When an O atom (bonded to 3 In at 2.08 to 2.14 Å) in non-crystalline In–Ga–Zn oxide with [In]:[Ga]:[Zn] = 2:1:3 (pristine, quenched model 4) is calculated with LAK on r2SCAN geometries (remark: such values missed their lab check; a learned potential made the glass), the quadrupole coupling C_Q of ¹⁷O is 4.97 MHz.

When the surface reaction SiI₃N(C(CH₃)(NCH₃))(CH₃)(ads) → SiI₂N(C(CH₃)(NCH₃))(CH₃)(ads) + I(ads) on CoSi₂(110) (Co/Si termination) is calculated with r2SCAN+rVV10//rev-vdW-DF2 (remark: not checked against measurements; a lower, chelated state may have been missed), the reaction energy (each species adsorbed separately) is -2.33 eV.

When the band of the O-H stretch of OH bonded to Ru (one mode per cell) at the reacting site after the step O-Ru(C5H5)* + H2O + H2O → O-Ru(OH)* + CpH + H2O (earlier: RuCp2 binds at O-H and loses Cp as CpH) on alpha-cristobalite SiO₂ (101) surface carrying 4.9 × 10¹⁴ single silanols/cm² (lateral cell size 1.6 nm²) is calculated with r2SCAN+rVV10 (remark: not checked against measurements; the product may have lower forms), the infrared intensity (per cell, field normal to the surface) is 11 km/mol.

We ran r2SCAN+rVV10 on a single adatom of Zn at a step of type A (square microfacet) on Ir(111) (remark: this method missed its lab check on barriers) and found that its hopping barrier on the upper terrace is 0.136 eV, its hopping barrier along the step's foot is 0.647 eV, its barrier for descending the step by a hop, from its upper edge is 0.075 eV and its Ehrlich-Schwoebel barrier by a hop (descent saddle less terrace saddle) is -0.048 eV.

We ran B3LYP-D4/C-PCM on the attack of HF(aq) that breaks the Si–N bond of Si(NH₂)₂(OH)-NHSiH₃ (a cluster representing silicon nitride) (1 M etchant, 2 more waters treated explicitly, associative channel) (remark: this method missed its lab check; probably overstates the barrier, as another protonated group would leave first; a deeper minimum may come first, from which it would be higher; ωB97M-V's Si-N barriers are far below those from measured etch rates) and found that its Gibbs energy rise at 25 °C (between the two points that set ωB97M-V's barrier) is 44.6 kJ/mol.

We ran hybrid DFT (HSE06) on N_i near the a-HfO₂/a-In₃GaZn₂O₈ interface (0.6 Å into the amorphous In3GaZn2O8 from interface 2, bonded to 2 O at charge +3, bonded to 2 Hf + 1 In + 1 O at charge -1) (remark: one site in one model; the glass itself may hold the carrier; includes a wider rearrangement of the stack; not converged with the cell's size; this method missed its lab check; includes rebonding) and found that its vertical level above valence band of amorphous In3GaZn2O8 (charge +3 to +2) is 3.21 eV, its relaxation energy after the vertical transition (charge +3 to +2) is 1.78 eV and its mass-weighted displacement ΔQ between the charge states (+3/+2) is 36.9 amu^½ Å.

When a Ga atom (bonded to 4 O at 1.82 to 1.86 Å) in amorphous gallium zinc oxide with an atomic Ga:Zn ratio of 2:1 (pristine, quenched model 6) is calculated with r2SCAN with semicore states (remark: such values missed their lab check; a learned potential made the glass; the sign means little, as η is near 1), the quadrupole coupling C_Q of ⁷¹Ga is 14.3 MHz.

When gaseous W(CO)5(PMe3)⁺ (doublet, cation of: pentacarbonyl(trimethylphosphine)tungsten) is calculated with ωB97X-D3(BJ), the Hirshfeld charge on the W atom is 0.09 e, the least positive Hirshfeld charge on one carbonyl ligand is 0.09 e, the most positive Hirshfeld charge on one carbonyl ligand is 0.11 e, the Hirshfeld charge on the trimethylphosphine ligand is 0.46 e, the Hirshfeld spin population on the W atom is 0.63 and the lowest Hirshfeld spin population on one carbonyl ligand is 0.06.

When an O atom (bonded to 2 In and 1 Zn; 3.11 Å from the defect) at an O vacancy (charge 0; the missing O was bonded to 2 In and 1 Zn; nearest metals In at 1.7 Å, In at 1.9 Å, Zn at 2.0 Å, Zn at 2.9 Å and Ga at 3.6 Å) in non-crystalline In–Ga–Zn oxide with [In]:[Ga]:[Zn] = 2:1:2 is calculated with DFT (r2SCAN) (remark: not checked against measurements; a learned potential made the glass; with the core hole its sign may differ), the initial-state O 1s binding-energy shift (relative to its element's mean in the defect-free film) is -0.64 eV and the initial-state O 1s binding-energy shift (relative to the same atom without the defect) is 0.07 eV.

When Cu on Mg's site in MgO (Fm-3m) (neutral, 1 unpaired electron) is calculated with DFT (r2SCAN), the displacement of Cu from the lattice site is 0.00 Å.

We ran LAK on r2SCAN geometries on an O atom (bonded to 2 In and 2 Zn; 3.96 Å from the defect) at an O vacancy holding one H (charge +1; as H on metal; the missing O was bonded to 1 In and 3 Zn; nearest metals Zn at 2.1 Å, Zn at 2.2 Å, Zn at 2.4 Å, In at 2.4 Å and Zn at 3.1 Å) in amorphous indium zinc oxide with an atomic In:Zn ratio of 1:5 (remark: such values missed their lab check; a learned potential made the glass) and found that its quadrupole coupling C_Q of ¹⁷O is 2.97 MHz.

We ran LC-ωPBE-D3(BJ)/SMD//B3LYP-D4 on HCl-mediated Al–P bond scission in the AlP model cluster Al(OH)₂(H₂O)-PH₂ in water (1 M preassembled etchant plus 3 more explicit water molecules, initial binding of the incoming ligand at the metal, not the lowest channel identified) (remark: this method missed its lab check; the metal has fewer neighbors than in many solids, so may react far more easily than its film; the metal may hold too few waters; ωB97M-V's barriers on metals are below measured ones) and found that its Gibbs energy barrier at 25 °C (largest rise from the reactants or any minimum reached first) is 43.4 kJ/mol.

We ran DFT (r2SCAN) on H interstitial at the Ga-core 90° Shockley partial dislocation in gallium antimonide (F-43m) (Burgers vector 1/6⟨112⟩, line along ⟨110⟩, glide plane (111), core structure: glide set, with the double-period reconstruction, one defect per 17.3 Å of line) and found that its distance from H to its nearest atom (at the core, charge +1) is 1.68 Å, its Löwdin charge of H (at the core, charge +1) is -0.11 e, its distance of its best site from the core's centre (charge +1) is 1.9 Å and its excess Voronoi volume of its best site in the clean core (charge +1) is -1.3 %.

We ran rev-vdW-DF2 on the reaction AlH(CH3)2* → AlH(CH3)* + CH3* on Al/Ni-terminated NiAl(110) precovered with 2.4 dmap per nm² (1.64 nm² cell, dmap: 1-dimethylamino-2-propoxide) (remark: this method puts whole depositions too far uphill; the layer rearranges into a higher form than its reference, and a lower one may exist; an adsorbed state may be short-lived; the layer rearranges into a lower form than its reference; the layer has a lower arrangement that the search missed) and found that its reaction energy (each species adsorbed separately) is -0.29 eV.

We ran DD-r2SCAN on a pair made of Li incorporated on the Be sublattice and a vacant Be site in alpha-beryllia (energetically preferred configuration in each charge state) (remark: not checked against measurements) and found that its relaxation volume (charge -1, Fermi level at the valence band top) is 7.9 Å³, its relaxation volume (charge -1, Fermi level at the conduction band bottom) is -0.3 Å³, its slope of the formation energy with tensile biaxial strain in the (001) plane (charge -1, Fermi level at the valence band top) is -290 meV/%, its slope of the formation energy with tensile strain under uniaxial stress along [100] (charge -1, Fermi level at the valence band top, minimum over orientations) is -139 meV/% and its slope of the formation energy with tensile strain under uniaxial stress along [100] (charge -1, Fermi level at the valence band top, maximum over orientations) is -94 meV/%.

When Ga incorporated on the W sublattice in tungsten disilicide (I4/mmm) (rich limits from the elemental reference phases or the onset of spontaneous vacancy formation, neglecting secondary compound phases) is calculated with PBEsol on r2SCAN geometries (remark: not checked against measurements; may not be converged with the cell's size), the solution energy (W-rich, Ga from bulk Ga) is 4.29 eV and the solution energy (Si-rich, Ga from bulk Ga) is 2.95 eV.

When the aqueous equilibrium [In(C6H4O2)2(H2O)2]⁻ + C6H4O2²⁻ ⇌ [In(C6H4O2)3]³⁻ + 2 H2O (ligand, in any protonation state: catecholate) is calculated with LC-ωPBE-D3(BJ)/SMD//B3LYP-D4 with no outer waters (remark: the same calculation in ωB97M-V/SMD missed its lab check; the method's mean absolute error on like measurements is 10.4 log units), the log10 of the binding constant at 25 °C is 20.4.

We ran HISS on a pair made of O incorporated on the N sublattice and a vacant N site in β-silicon nitride (3-fold Si-coordinated N site (mean distance 1.73 Å) and 3-fold Si-coordinated N site (mean distance 1.74 Å), total magnetic moment 1 μB for q = +1 and 0 μB for q = 0) (remark: one charge is never the lowest (negative U); such values missed their lab check) and found that its relaxation energy (charge +1, from the geometry of charge 0) is 1.10 eV, its Huang Rhys factor (charge +1, from the geometry of charge 0) is 20, its effective phonon energy (charge +1, along the +1/0 configuration coordinate) is 50 meV, its relaxation energy (charge 0, from the geometry of charge +1) is 1.20 eV, its Huang Rhys factor (charge 0, from the geometry of charge +1) is 19 and its effective phonon energy (charge 0, along the +1/0 configuration coordinate) is 55 meV.

We ran r2SCAN on HSE06 geometries on Br on O's site in bixbyite In2O3 (Ia-3) (charge +2, spin 1/2, about C1 symmetry, nucleus: O with 4 In at 2.12 to 2.25 Å, 2.69 Å from the atom with the most spin) and found that its quadrupole coupling eQVzz/h of ¹⁷O is -2.11 MHz and its net spin on the atom (in its Voronoi cell) is 0.068 electrons.

When titanium atom replacing molybdenum next to a missing tellurium atom in a free-standing 2H-MoTe₂ monolayer is calculated with r2SCAN+rVV10 + spin-orbit coupling (remark: such values missed their lab check), the transition level above valence band (0/-1) is 0.59 eV and the transition level below conduction band (0/-1) is 0.45 eV.

We ran optB88-vdW//rev-vdW-DF2 on Co(acac)3 adsorbed on Co/Si-terminated CoSi(100) precovered with 10.2 H per nm² (1.56 nm² cell, acac: acetylacetonate) (remark: the same calculation in rev-vdW-DF2 missed its lab check on clean surfaces; it binds differently on the clean surface) and found that its change in adsorption energy from the clean surface (positive if weaker) is 1.39 eV.

We ran DFT (r2SCAN) on (Zn, Ti) co-doped layered hexagonal Al₀.₆₇Sc₀.₃₃N with 8.33% Zn and 8.33% Ti on the cation sites, layers held flat (zero external stress, random alloy modelled by one Al₂₄Sc₁₆Ti₄Zn₄N₄₈ SQS) (remark: not checked against measurements) and found that its lattice constant a is 3.459 Å and its lattice constant c is 4.338 Å.

When a pair made of F incorporated on the O sublattice and Sr incorporated on the Zr sublattice in monoclinic zirconium oxide (P2₁/c) (S = 1/2 center of charge 0 and roughly C1 symmetry, on the O site coordinated by 3 Zr at 2.09 Å on average) is calculated with hybrid DFT (HSE06) (remark: this charge is never the stable one), the net spin on all the F atoms is 0.00 electrons, the net spin on all the O atoms is 1.01 electrons, the net spin on all the Sr atoms is 0.02 electrons and the net spin on all the Zr atoms is -0.03 electrons.

When O_i near the a-HfO₂/a-InGaZnO₄ interface (depth 1.1 Å in a-InGaZnO₄ from interface 1, q = +2: 1 Hf, 1 O and 1 Zn neighbours, q = -2: 2 In and 1 Zn neighbours) is calculated with hybrid DFT (HSE06) (remark: one site in one model; the defect moves or rebonds away from this site), the net spin moment (charge state -1) is 1 μB, the length of the O atom's shortest bond, to Zn (charge state -1) is 1.990 Å, the intrinsic atomic orbital (IAO) charge of the O atom (charge state -1) is -0.63 e and the largest Hirshfeld spin of one atom, on O (charge state -1) is 0.75 μB.

When Zr substituting for Al at the Σ3 (111)[1-10] symmetric tilt grain boundary in CsCl-type IrAl (one solute atom per 0.62 nm²) is calculated with DFT (r2SCAN) (remark: not checked against measurements; the fracture surfaces are metastable), the Rice-Wang change in the work of separation per solute atom (negative if embrittling) (solute at its most stable site on either fracture surface) is 0.84 eV, the change in the work of separation per area (solute at its most stable site on either fracture surface) is 0.22 J/m² and the free-surface segregation energy from a substitutional site in bulk IrAl (negative if bound) (solute at its most stable site on either fracture surface) is -1.65 eV.

When Sb migration by the vacancy mechanism in TiSi (Pnma) (on Si's site, paired with a vacancy of Si, axes b < c < a) is calculated with optB86b-vdW on r2SCAN geometries (remark: not checked against measurements), the solute-vacancy binding energy (positive if they attract) is 1.02 eV.

We ran RPBE on Cl diffusion along the Σ17 (410)[001] symmetric tilt grain boundary in fcc Cu (remark: the same calculation in r2SCAN missed its lab check; may depend on the cell's width) and found that its migration barrier of the Cl interstitial or interstitialcy (along [001]) is 0.62 eV.

We ran hybrid DFT (HSE06) on a Si atom (bonded to 1 F at 1.60 Å and 3 Si at 2.34 to 2.36 Å; bonded to the added F; 0.8 Å into the Si0.75Ge0.25 from the interface) at a Si dangling bond (backed by three Si, a centre of the Pb family) with added F (charge 0; 0.1 Å into the Si0.75Ge0.25 from the interface) in a stack of SiO2 on Si0.75Ge0.25(110) strained to Si (remark: one small model of the interface) and found that its intrinsic-atomic-orbital (IAO) charge of Si (ground state) is 0.54 e.

When the bcc Mo(110) / Mo-terminated A15 Mo3Si(001) junction (stack given from the bottom upwards, 20:6 matched surface cells, coherency strain up to 2%, azimuthal misorientation 10° between successive crystals' close-packed rows) is calculated with DFT (r2SCAN) (remark: an idealized interface; the two crystals' first layers interlock; a layer is distorted or partly rebuilt), the interlayer spacing (between the lower Mo and the upper Mo3Si) is 0.31 Å.

When the reaction N(surface) + 3 HF(g) → 3 F(surface) + NH3(g) on AlN(0001), with three F for every four top Al atoms, after replacing 6.0 N per nm² by 3 F each (lateral cell area of 1.00 nm²) is calculated with rev-vdW-DF2//r2SCAN+rVV10 (remark: not checked against measurements; a rebuilt layer, which a real surface needn't reach; the polar slab has an unscreened field), the mean reaction energy (from zero up to this coverage) is -3.88 eV and the mean reaction energy (from 4.0 per nm² up to this coverage) is -3.50 eV.

When a free-standing (001) film of 6 cation layers cut from antipolar orthorhombic (Pbca) Hf0.5Zr0.5O2 (indexed on a 10.0 × 5.2 × 5.1 Å cell, Hf and Zr in alternate planes, bare, doped with 1 Si for Hf per 53 Å² cell, dopants in the outermost cation layer) is calculated with r2SCAN on r2SCAN+rVV10 geometries (remark: the same calculation in r2SCAN+rVV10 missed its lab check), the segregation energy from the film's middle (negative if favorable) is -2.523 eV per Si.

We ran optB88-vdW//rev-vdW-DF2 on CH₂CHCHCO adsorbed on the Al/Ru-terminated RuAl(110) surface (remark: the same calculation in rev-vdW-DF2 missed its lab check on binding energies) and found that its harmonic free energy of adsorption at 10 Pa (200 °C) is -1.17 eV, its harmonic free energy of adsorption at 10 Pa (300 °C) is -0.86 eV and its harmonic free energy of adsorption at 10 Pa (400 °C) is -0.55 eV.